First-principles data

crystal; symmetry; case; method; remark; isotropic ¹³⁹La hyperfine coupling a [MHz]; axial ¹³⁹La hyperfine coupling b (A∥ = a + 2b) [MHz]
hexagonal La2O3; P-3m1; Hf on La's site next to a vacancy of La, charge -1, spin 1/2, about C1 symmetry, nucleus: La with 7 O at 2.32 to 2.89 Å, 2.65 Å from the atom with the most spin; HSE06 hybrid DFT; "this charge is never the stable one; not fully relaxed; the isotropic part lacks core polarization"; -10.3; 1.27